DFT (PBE) gives NbTaGe2 in P4/mmm a Debye temperature derived from elastic moduli of 311.1 K.